First-principles data

compound, space group, system, experiment, functional, remark, result
InB5N6, P-6m2, -, -, optB88-vdW, doubtful, DOS within ~0.4 eV of EF 0.069 states/eV per atom
PbZn4Se5, I4/mmm, at a pressure of 2 GPa, -, GGA-PBEsol, -, unit-cell edge length a 3.876 Å; lattice parameter c 26.69 Å; density ρ 7.150 g/cm^3; average distance from each atom to its closest neighbor 2.576 Å; minimum distance from Se to its nearest neighbors 2.527 Å; first-shell Se bond distance (max.) 2.881 Å
La4Zr3O12, R-3, -, -, MACE-MPA-0 (machine-learned potential), -, V/N 14.1 Å3/atom
IrIn2, Fddd, -0.8% biaxial strain parallel to (010), -, GGA-PBE, -, first-shell Ir bond distance (max.) 2.912 Å; strain along the (010) plane normal 0.797 %
Hf2SSe2Te, Cm, -, -, r2SCAN+rVV10, doubtful, DOS within ~0.2 eV of EF 0.047 states/eV per atom
rock salt NaBr, -, +1.5% biaxial strain parallel to (001), "unstrained NaBr (rock-salt, Fm-3m): band gap 7.5 eV (approximate)", GGA-PBEsol, -, theoretical VBM–CBM gap 3.98 eV
HfMoS5, I4mm, -, -, PET-OMat-S (machine-learned potential), -, enthalpy of formation -0.45 eV atom⁻¹
Mo2CoS4, C2/m, -1.5% biaxial strain parallel to (010), -, GGA-PBE, -, theoretical VBM–CBM gap 0.00 eV
Ge3SiC4, P3m1, -, -, PBE+D3(BJ), -, unit-cell edge length a 3.197 Å; lattice parameter c 14.48 Å; density ρ 3.809 g/cm^3; average distance from each atom to its closest neighbor 1.846 Å
ordered CsPbCl2.5Br0.5, Cmmm, -, -, GGA-PBEsol, -, V/N 36.5 Å3/atom
GaAl5N3P3, Cm, +1% biaxial strain parallel to (001), -, MACE-MPA-0 (machine-learned potential), -, strain energy 1.396 meV/atom; ⟨σ∥⟩ (tension positive) 1.478 GPa
TiSnS3Se, P3m1, -, -, DFT-LDA, -, B0 44 GPa